According to r2SCAN meta-GGA, the (0001) face of TiCo3 [P6_3/mmc, no. 194] (6.2 Å thick film) (remark: doubtful) has a work function Φ of 4.97 eV.
According to DFT (PBEsol), neutral V_P in CrPd5P [P4/mmm, no. 123] (supercell size: 28 atoms, reference: pure elements) has a formation enthalpy of 3.27 eV.